{"formula": "molybdenum cluster (n = 4) on a bare monoclinic-phase ZrO2(-111) substrate", "case": "most stable flat-lying geometry", "xc": "r2SCAN+rVV10", "shortest Mo-Mo distance within the cluster [Å]": 2.20, "shortest distance to a surface O atom [Å]": 2.11, "net Bader charge on the cluster [e]": 0.94, "net Hirshfeld spin moment on the cluster [μB]": 0.0, "adhesion energy against the free cluster frozen in this shape (positive if bound) [eV]": 6.48}